Simulation summary

Crystal & Symmetry & System & Method & Remark & Result & experimental value \\
\hline
Cd2AsCl & R3m & (11-20) surface, 6.6 Å film & PBE+D3(BJ) & - & ionization energy 5.25 eV & - \\
monoclinic TiHfN$_{2}$ & P2/m & H$_{\mathrm{i}}$[0], 24-atom cell, from the pure elements & rev-vdW-DF2 & doubtful: it includes the strain energy of another functional's geometry & formation energy 1.99 eV & - \\
Bi2InSbTe6 & Pm & sheet, 1 layer & r²SCAN+rVV10 & doubtful & EA 4.80 eV & - \\
BiSbSe3 & R3m & sheet, 1 layer & LDA & - & EA 5.02 eV & - \\
rhombohedral SnSi$_{4}$C$_{5}$ & R3m & - & PBE+D3(BJ) & - & computed largest energy gap near the Fermi level 1.240 eV; computed gap between the highest occupied and lowest unoccupied levels 1.240 eV & - \\
hexagonal Gd2O3 & P-3m1 & (0001) surface, 6.0 Å film & PBE & - & EA 2.98 eV & Gd2O3 (Ia-3): electron affinity = 2.5 eV \\
CsKSnCl6 & F-43m & (110) surface, 7.4 Å film & PBE+D3(BJ) & - & ionization energy 7.24 eV & - \\
(0001) CrSi2-type NbGe$_{2}$ surface & - & 11.4 Å film & r²SCAN & doubtful: it includes the strain energy of another functional's geometry & surface energy γ 1.91 J m⁻² & - \\
orthorhombic Ge$_{3}$Si$_{3}$N$_{8}$ & Imm2 & V$_{\mathrm{N}}$[0] (site 1 of 4), 28-atom cell & PBE & - & mean outward NN displacement Δr around the defect 0.011 Å; maximum host-atom displacement 0.165 Å & - \\
La4N2S3 & Pnnm & (100) surface, 13.6 Å film & r²SCAN+D3(BJ) & - & EA 2.29 eV & - \\
NbSiC2 & - & (11-20) film, about 8 Å thick & PBE & - & WF 3.98 eV & - \\
monoclinic SiGeN$_{2}$O & P2$_{1}$ & - & LDA & doubtful: it includes the strain energy of another functional's geometry & excess enthalpy over a mechanical mixture of Cmc21 Si$_{2}$N$_{2}$O and Cmc21 Ge$_{2}$N$_{2}$O 2.116 meV atom⁻¹ & - \\
monoclinic SnHfSrBaO$_{6}$ & P2/m & - & SevenNet-0 (machine-learned potential) & - & V/N 14.4 A^3/atom & - \\
karelianite (V$_{2}$O$_{3}$) & - & (0001) slab, 4.8 Å film & AM05 & doubtful: it includes the strain energy of another functional's geometry & surface energy γ 1.70 J m⁻² & - \\
NbH & I4/mmm & Ta substituting for Nb, 1 in 16 & r²SCAN & doubtful: the cells may differ in a second way, such as a distortion that only some of them made, so their differences needn't come from the stated change & electronic density of states near the Fermi level (within about 0.4 eV) 0.385 states/eV per atom & - \\
tetragonal Sn$_{2}$Ge$_{5}$Si & I-4 & Al$_{\mathrm{Si}}$, 1 in 4 & PBEsol & - & lattice constant a 5.867 Å; c-axis length 11.74 Å; mean distance between the dopant and its 4 nearest neighbours 2.470 Å; relative change in mean atomic volume 0.529 % & - \\
SnGeN2 & Ima2 & (010) surface, 3.8 Å film & PBEsol & - & EA 4.14 eV & - \\
rhombohedral GaInN$_{2}$ & R3m & V$_{\mathrm{Ga}}$[0], 28-atom cell, from the pure elements & PBEsol & - & formation energy 7.11 eV & - \\
trigonal PtSnSSe$_{3}$ & P3m1 & V$_{\mathrm{S}}$[0], 24-atom cell, from the pure elements & r²SCAN & doubtful: it includes the strain energy of another functional's geometry & formation energy 1.61 eV & - \\
(010) orthorhombic Nb$_{2}$AsP surface & Imm2 & 8.5 Å film & PBEsol & - & WF 4.63 eV & - \\
rhombohedral BiSnSbTe$_{4}$ & R3m & - & PBE & doubtful: the gap is so narrow that the bands may be inverted & harmonic average of the effective mass of holes over crystal directions 0.064 m_e & - \\
RuNi3Si8 & Cmmm & neutral Ni interstitial, 24-atom cell, from the pure elements & r²SCAN & doubtful: it includes the strain energy of another functional's geometry & formation energy 0.10 eV & - \\
trigonal GaInSSe & P3m1 & sheet, 2 layers & PBE+D3 & - & conduction-band effective mass 0.17 m_e & - \\
anatase-type SnO$_{2}$ & - & - & PBE & - & computed E$_{g}$ 1.32 eV & SnO2 (rutile, P42/mnm): band gap = 3.7 eV \\